Computed values

dimer-reconstructed Si(100)-(2×1) surface with each dimer atom capped by one Cl, etch step (*Si)SiCl3 → *SiCl + SiCl2(g) (SiCl2 leaving; once the site has reacted with 2 HCl), simulation cell with a 1.18 nm² cross-section parallel to the surface / transition-state theory on ωB97M-V//r2SCAN+rVV10 (remark: r2SCAN+rVV10 missed its lab check on barriers; includes the strain of a crowded layer) / log10 of the first-order rate constant k (s⁻¹) for crossing the barrier at 25 °C: -16.9 / log10 of the first-order rate constant k (s⁻¹) for crossing the barrier at 250 °C: -4.0 / log10 of the first-order rate constant k (s⁻¹) for crossing the barrier at 600 °C: 2.8
hydroxylated α-cristobalite SiO2(101) with 4.9 single silanols per nm², reaction O-WF5* + SiH4 → O-WHF4* + SiH3F (ligand swap with a co-reactant; following O-H* + WF6 → O-WF5* + HF; the grafted W is bonded to one O of the surface), cell cross-section 1.63 nm² parallel to the surface / transition-state theory on rev-vdW-DF2//r2SCAN+rVV10 (remark: not checked against measurements) / log10(k/s⁻¹) from the adsorbed state at 300 °C: 1.0 / log10(k/s⁻¹) from the adsorbed state at 400 °C: 2.4